Calculated properties

Calculations on Cu3S2Se (space group P3m1) with PET-MAD-S 1.6 (machine-learned potential) yield a bulk elastic modulus of 88 GPa.